a-InGaZnO (In:Ga:Zn = 1:3:2), O atom (bonded to 1 Ga and 2 Zn; 3.04 Å from the defect) at an O vacancy with one H 3.9 Å away (charge -1; as H on metal; the missing O was bonded to 2 Ga and 1 Zn; the metals nearest to the vacant site are Zn at 1.2 Å, Ga at 1.8 Å, Ga at 2.2 Å, Zn at 3.1 Å and Zn at 3.6 Å) | r2SCAN meta-GGA (remark: such values missed their lab check; a learned potential made the glass; metals trap two of the electrons, and in HSE06 such forms are almost never as stable as charge +1; includes a lasting rearrangement of the glass) | quadrupole coupling C_Q of ¹⁷O: 4.19 MHz | field-gradient asymmetry η: 0.65
CuAl2 in #140, C16 structure, in tension along [110], other stresses relaxed | RPBE (remark: past the first instability in r2SCAN) | true tensile stress (at 5% tensile strain): 5.79 GPa | true tensile stress (at 7.5% tensile strain): 8.03 GPa | true tensile stress (at 10% tensile strain): 9.90 GPa | true tensile stress (at 12.5% tensile strain): 11.2 GPa | true tensile stress (at 13.7% tensile strain): 11.2 GPa | true tensile stress (at 15% tensile strain): 11.2 GPa
MgZnO2 (Pmc21) with Ge on 12.5% of the Mg sites (2.6×10²¹ cm⁻³), ordered alloy, periodic array of neutral dopants, at the undoped r2SCAN lattice, no spin-orbit coupling | LAK on r2SCAN geometries (remark: not checked against measurements) | theoretical band gap of the undoped host: 2.852 eV
clean rutile TiO2(110), ordered monolayer of the alcohol C10H5F17O (R-OH → RO* + H*, R = 1H,1H,2H,2H-perfluorodecyl, H* on a surface anion), 2.61 molecules per nm², 1 per cell | rev-vdW-DF2 (remark: not checked against measurements; sensitive to the slab's thickness) | reaction energy per molecule (from the uncoated surface and the gas, negative if favourable): -1.78 eV | reaction energy per area (from the uncoated surface and the gas, negative if favourable): -4.7 eV/nm²
dissociation of adsorbed cyclo[C(CH3)CH(SiI2)CHCHCH] into adsorbed methylcyclopentadienyl (MeCp) and adsorbed SiI2 on the Sc/Si-terminated (010) surface of ScSi, with lattice axes c < a < b | harmonic transition-state theory on rev-vdW-DF2 (remark: this method missed its lab check on barriers; a reactant or product has no intact minimum) | log10 of the forward rate constant in s⁻¹ (200 °C): 8.1 | log10 of the forward rate constant in s⁻¹ (300 °C): 8.9 | log10 of the forward rate constant in s⁻¹ (400 °C): 9.6
P42/nmc tetragonal HfO2 containing 3.12% strontium and 6.25% tantalum on the metal sites, stress-free, one quasi-random Hf29Ta2SrO64 cell | r2SCAN+rVV10 (remark: not checked against measurements; the tetragonal cell is distorted, and is tetragonal only on average) | mean optical permittivity: 4.80
ZnO in #186, O-site vacancy at the screw-type threading dislocation with Burgers vector c, Burgers vector [0001], line along [0001], lowest core structure found, one defect per 10.4 Å of line | r2SCAN meta-GGA (remark: not checked against measurements) | transition level above the bulk valence band (+2/0, in the bulk): 0.70 eV
amorphous InGaZnO4 with 6.9 OH per nm², band of the O-H stretch of OH bonded to Ga (one mode per cell) at the reacting site before the step O-H* + HfCl4 → O-HfCl3* + HCl, 1.2 nm² cell | DFT (PBEsol) (remark: not checked against measurements; one small patch, and a learned potential made the glass; rough, from few k-points) | infrared intensity (per cell, summed over both in-plane directions): 14 km/mol
hydrogenated amorphous silicon (a-Si:H) containing 10% hydrogen (H12Si108 supercell), reaction Si-H + HCl → Si-Cl + H2 of one molecule with one Si-H bond, at one 1.5 Å bond picked for a low product, with the attacked Si bonded to 1 H and 3 Si, and the leaving H to 1 Si | r2SCAN on r2SCAN+rVV10 geometries (remark: not checked against measurements; a learned potential made the glass; some cells of the glass have a lower form) | energy of the molecule beside the bond before it reacts (relative to the free gas and the empty glass): 0.45 eV
an O vacancy in amorphous In-Sn-Zn oxide (In:Sn:Zn = 1:1:1), 23 sampled sites that can trap electrons, Fermi level at the conduction band minimum | DD-PBE0 (remark: a learned potential made the glass; not checked against measurements) | share of sites whose stable charge is +2: 70 % | share of sites whose stable charge is 0: 30 %
RhAl in Pm-3m, Co migration by the vacancy mechanism, on Al's site, paired with a vacancy of Al, rich limits set by the pure elements or spontaneous vacancies, ignoring other compounds | optB86b-vdW on r2SCAN geometries (remark: the same calculation in r2SCAN missed its lab check; diffusion in real samples may be far faster) | activation energy of diffusion with equilibrium vacancies (Rh-rich): 2.59 eV | activation energy of diffusion with equilibrium vacancies (Al-rich): 4.32 eV
polar orthorhombic (Pca21) ZrO2 with Se on 3.12% of the anion sites, stress-free, Zr32O62Se2 cell, single domain, axis 1 the long one and 3 along the polarization as counted from fluorite | r2SCAN+rVV10 (remark: not checked against measurements) | piezoelectric constant e33: -1.87 C/m² | piezoelectric constant e31: -1.44 C/m² | piezoelectric constant e32: -2.40 C/m² | piezoelectric constant e15: -0.24 C/m² | piezoelectric constant e24: 0.60 C/m²
SiH2I adsorbed on Si-terminated NiSi2(111) precovered with 6.1 I per nm², 1.15 nm² cell | RPBE//rev-vdW-DF2 (remark: the same calculation in rev-vdW-DF2 missed its lab check on clean surfaces) | formation energy (against SiH4(g), HI(g) and H2(g)): 0.34 eV | change in adsorption energy from the clean surface (positive if weaker): 1.27 eV
diamond cubic Si in #227, Mn–B defect pair (Mn(i)–B(Si)), net spin 5 μB at charge +1 and 4 μB at charge 0 | DD-r2SCAN | transition level above valence band (+1/0): 0.68 eV | transition level below conduction band (+1/0): 0.47 eV
V at the coincidence interface of Cu(111) with N-terminated TiN(111), one solute atom per 0.66 nm², matched at 4:3 surface cells, rotated by 30°, TiN strained by -2.4% and -2.4% | DFT (PBEsol) (remark: not checked against measurements; an idealized interface, with no sites tried inside the TiN; the two sides sheared, so it depends on the coverage) | segregation energy from a substitutional site in bulk Cu (negative if bound) (most stable site): -2.48 eV
WSi2 in I4/mmm, Pd on W's site | r2SCAN meta-GGA (remark: not checked against measurements; may not be converged with the cell's size) | solution energy (against bulk Pd and bulk W): 2.08 eV
monoclinic HfO2 in #14, Lu on the Hf site (LuHf), charge 0, spin 1/2, about C1 symmetry, nucleus: Hf with 7 O at 2.04 to 2.22 Å, 2.21 Å from the atom with the most spin | PBEsol on HSE06 geometries (remark: a lower, rearranged state exists; the isotropic part lacks core polarization) | isotropic ¹⁷⁷Hf hyperfine coupling a: -10.3 MHz | axial ¹⁷⁷Hf hyperfine coupling b (A∥ = a + 2b): -0.34 MHz
reaction 1/2 [Cu(Me-amd)]2(g) + 5/2 H2O2(g) → Cu(s) + CH3NC(CH3)NCO(g) + 4 H2O(g), Me-amd: N,N'-dimethylacetamidinate | optB88-vdW//rev-vdW-DF2 (remark: this method missed its lab check, putting depositions too far uphill) | electronic reaction energy: -7.20 eV | reaction free energy with each gas at 1 bar (200 °C): -8.80 eV | reaction free energy with each gas at 1 bar (300 °C): -9.11 eV | reaction free energy with each gas at 1 bar (400 °C): -9.42 eV
B on Si's site with added H near the interface of pseudomorphic Si0.75Ge0.25 on Si(001), 7.6 Å into the Si0.75Ge0.25 from interface 1 | TASK (remark: one site in one model; shallow levels aren't counted) | stable charge across the gap of Si0.75Ge0.25: 0.00 e
theta-Al2O3 in #12, H–Hf defect pair (H(i)–Hf(Al)), charge +1, spin 1/2, on the Al site with 6 O at a mean 1.93 Å, about Cs symmetry, nucleus: O with 3 Al at 1.77 to 1.88 Å, 2.88 Å from the atom with the most spin | r2SCAN on HSE06 geometries (remark: this charge is never the stable one; in a test radical the isotropic part was over 25% off the all-electron value) | isotropic ¹⁷O hyperfine coupling a: -55.9 MHz | axial ¹⁷O hyperfine coupling b (A∥ = a + 2b): -6.36 MHz
β-Si3N4(0001) with 6.0 NH2 and 6.0 NH per nm², reaction N-H* + N-Ta(NH2)4* → (N)2Ta(NH2)3* + NH3 (condensation; following N-H* + TaCl5 → N-TaCl4* + HCl and then N-TaCl4* + NH3 → N-TaCl3(NH2)* + HCl and then N-TaCl3(NH2)* + NH3 → N-TaCl2(NH2)2* + HCl and then N-TaCl2(NH2)2* + NH3 → N-TaCl(NH2)3* + HCl and then N-TaCl(NH2)3* + NH3 → N-Ta(NH2)4* + HCl; the grafted Ta is bonded to one NH of the surface), 1.50 nm² cell | HSE06-D3(BJ)//r2SCAN+rVV10 | theoretical gap of the thin slab with its surface states (before the step): 4.11 eV | highest occupied level of the slab (before the step, relative to vacuum): -4.96 eV | lowest unoccupied level of the slab (before the step, relative to vacuum): -0.85 eV
H interstitial in an amorphous In-Sn mixed oxide (In:Sn = 9:1 by moles of metal), charge -1, as a hydroxyl whose O is bonded to In at 2.25 Å, In at 2.30 Å, In at 2.30 Å, with the next O 2.14 Å from H | r2SCAN meta-GGA (remark: a learned potential made the glass; this method's wavenumbers just missed their lab check) | harmonic O-H stretch wavenumber: 3598 cm-1 | O-H bond length: 0.970 Å | Bader charge of H: 0.53 e
bare (10-10) surface of GaN, etch step (*N)2(*NH)GaBr → the surface without it + GaBr(g) (GaBr leaving; once the site has reacted with 1 HBr), 0.99 nm² cell | r2SCAN+rVV10 (remark: not checked against measurements; it's only for a move to another site) | reaction energy (to the adsorbed products, before desorption): 3.48 eV
B-Nb2O5 in C2/c, Re on Nb's site, in the growth that favours it most, with chemical potentials relative to the elements of -0.71 eV for Re and -4.83 eV for Nb | r2SCAN with HSE06 band edges (remark: not converged with the cell's size; not checked against measurements) | formation energy with Fermi level at valence band top (charge -3): 11.58 eV